Calculated properties

## chromium gallium carbide (Cr2GaC) in #194
optB88-vdW results
remark: in its own antiferromagnetic order
magnetic moment per atom: 0.00 μB/atom

## chalcopyrite AgFeSe2
optB88-vdW results
remark: in its own antiferromagnetic order
magnetic moment per atom: 0.00 μB/atom

## rock-salt CoO
rev-vdW-DF2 results
remark: in its own antiferromagnetic order
magnetic moment per atom: 0.00 μB/atom

## chromium phosphide (CrP4) in #15
rev-vdW-DF2 results
magnetic moment per atom: 0.00 μB/atom